First-principles data

With rev-vdW-DF2, we obtain for the band of the antisymmetric C-H stretch of CH3 bonded to N (the higher in wavenumber of 2 such; 2 modes per cell) at the reacting site before the step O-Hf(C5H5)(NMe2)(OH)* + H2O → O-Hf(C5H5)(OH)2* + HNMe2 (earlier: HfCp(NMe2)3 binds at O-H and loses NMe2 as HNMe2, then H2O replaces the grafted group's NMe2 with OH, releasing HNMe2) on α-cristobalite SiO2(101) with 4.9 single silanols per nm² (1.6 nm² cell) (remark: such values missed their lab check in r2SCAN+rVV10) an intensity-weighted band center in the harmonic approximation of 3006 1/cm.
With r2SCAN on HSE06 geometries, we obtain for Ti on Hf's site next to interstitial H in HfO2 in Pca21 (charge 0, spin 1/2, about C1 symmetry, nucleus: Hf with 7 O at 2.03 to 2.23 Å, 3.89 Å from the atom with the most spin) (remark: hardly checked against measurements for such a metal; the electron may be partly the host's own; the isotropic part lacks core polarization) a ¹⁷⁷Hf isotropic hyperfine parameter a_iso of 4.91 MHz and a dipolar ¹⁷⁷Hf hyperfine coupling constant T (A∥ = a_iso + 2T) of 0.32 MHz.
With r2SCAN on HSE06 geometries, we obtain for In on Ga's site next to a vacancy of Ga in wurtzite GaN in P63mc (charge 0, spin 3/2, about Cs symmetry, nucleus: Ga with 4 N at 1.93 to 1.94 Å, 1.94 Å from the atom with the most spin) (remark: the isotropic part lacks core polarization; in a test radical the isotropic part was over 25% off the all-electron value) a ⁶⁹Ga isotropic hyperfine coupling of -33.3 MHz and an axial hyperfine coupling constant b of ⁶⁹Ga (with A∥ = a + 2b) of 1.03 MHz.
Calculations on the reaction NH2N(CH3)2(g) → NH2* + N(CH3)2* (dissociative adsorption; NH2 goes to the N atom and N(CH3)2 to the Al atom) at two top atoms that face each other across a trough (bare Al and bare N) on clean AlN(10-10) (1.23 nm² cell) with r2SCAN+rVV10 (remark: not checked against measurements) yield an E(pre-reaction complex) − E(surface) − E(gas-phase reactant) of -2.83 eV and an E_rxn of the product vs. separated reactants of -1.12 eV.